First-principles data

| Compound | Symmetry | Method | per-atom electron population of the occupied Cr(3d) states | Band center ε_3d − E_VBM of occupied Cr states [eV] | per-atom electron population of the occupied V(3d) states | Band center ε_3d − E_VBM of occupied V states [eV] | per-atom electron population of the occupied O(2p) states | Band center ε_2p − E_VBM of occupied O states [eV] |
|---|---|---|---|---|---|---|---|---|
| Mg14CrVO16 | Pmmm | r2SCAN+U | 4.5 | -2.98 | 3.6 | -1.95 | 5.5 | -6.08 |